DFT results

| crystal | case | theory | remark | energy of the substitutional Ag above the most stable state of Ag there [eV] | energy of the pair of substitutional Ag and a vacancy on Cu sites above the most stable state of Ag there [eV] |
|---|---|---|---|---|---|
| Ag interface diffusion at the Cu(111) ∥ Ru(0001) CSL interface | matched at 13:12 surface cells, rotated by 16.1°, Ru strained by -2.7% and -2.7% | DFT (PBEsol) | the same calculation in r2SCAN missed its lab check; an idealized interface | 0.00 | 0.81 |